Simulation summary

Task: estimate the optB86b-vdW on r2SCAN geometries result for vacancy-mediated Cu diffusion in zirconium boride (P6/mmm) (on the Zr sublattice, in a pair with one Zr vacancy) (remark: the same calculation in r2SCAN missed its lab check; may not be converged with the cell's size; an upper bound).
Answer: activation energy of diffusion at a fixed vacancy concentration 4.22 eV

Task: estimate the optB86b-vdW on r2SCAN geometries result for vacancy-mediated Rh diffusion in copper dialuminide (I4/mcm) (on the Al sublattice, in a pair with one Al vacancy) (remark: the same calculation in r2SCAN missed its lab check).
Answer: activation energy of diffusion at a fixed vacancy concentration 0.67 eV

Q: What does optB86b-vdW on r2SCAN geometries give for vacancy-mediated Cu diffusion in tantalum heminitride (P3̄1m) (on the Ta sublattice, in a pair with one Ta vacancy) (remark: the same calculation in r2SCAN missed its lab check)?
A: The activation energy of diffusion at a fixed vacancy concentration is 3.06 eV.

Q: What does PBEsol on r2SCAN geometries give for vacancy-mediated Ag diffusion in tungsten monocarbide (P6̄m2) (on the W sublattice, in a pair with one W vacancy) (remark: the same calculation in r2SCAN missed its lab check)?
A: The activation energy of diffusion at a fixed vacancy concentration is 2.93 eV.

Task: estimate the optB86b-vdW on r2SCAN geometries result for Si migration by the vacancy mechanism in MoN (Pnma) (on Mo's site, paired with a vacancy of Mo, axes b < c < a) (remark: the same calculation in r2SCAN missed its lab check; the perfect host can distort, which makes this less sure; a structure wasn't relaxed in its final electronic state; may not be converged with the cell's size).
Answer: activation energy of diffusion at a fixed vacancy concentration 2.17 eV

Task: estimate the optB86b-vdW on r2SCAN geometries result for vacancy-mediated Al diffusion in titanium mononitride (Fm3̄m) (on the N sublattice, in a pair with one N vacancy) (remark: the same calculation in r2SCAN missed its lab check).
Answer: activation energy of diffusion at a fixed vacancy concentration 2.02 eV

Task: estimate the optB86b-vdW on r2SCAN geometries result for Au migration by the vacancy mechanism in HfN (Fm-3m) (on Hf's site, paired with a vacancy of Hf) (remark: the same calculation in r2SCAN missed its lab check).
Answer: activation energy of diffusion at a fixed vacancy concentration 3.18 eV

Q: What does optB86b-vdW on r2SCAN geometries give for vacancy-mediated Cu diffusion in titanium diboride (P6/mmm) (on the Ti sublattice, in a pair with one Ti vacancy) (remark: the same calculation in r2SCAN missed its lab check; may not be converged with the cell's size; an upper bound)?
A: The activation energy of diffusion at a fixed vacancy concentration is 4.81 eV.